Crystal & Case & Method & Remark & Result \\
\hline
germanium (100)-(2×1) surface with one OH group and one hydrogen atom per dimer and the groups lined up on one side of the row & band of the rock of CH3 bonded to N (mixed with the antisymmetric deformation of CH3 bonded to N; the highest in wavenumber of 3 such; 3 modes per cell) at the reacting site after the step O-H* + Hf(NMe2)4 → O-Hf(NMe2)3* + HNMe2, simulation cell of 1.3 nm² & DFT (PBEsol) & not checked against measurements; the product may have lower forms; rough, from few k-points & infrared intensity (per cell, summed over both in-plane directions) 150 km/mol \\
Mo/Si-terminated tetragonal MoSi2(110) with one Si atom 2.3 Å below the surface replaced by P & - & RPBE on rescaled rev-vdW-DF2 geometries & the same calculation in rev-vdW-DF2 missed its lab check on pure metals & substitution energy (P taken from gaseous PH3 minus 3/2 H2, Si returned to solid Si) 0.23 eV; segregation energy (from the like site 4.5 Å deep, negative if this site is favored) -0.10 eV \\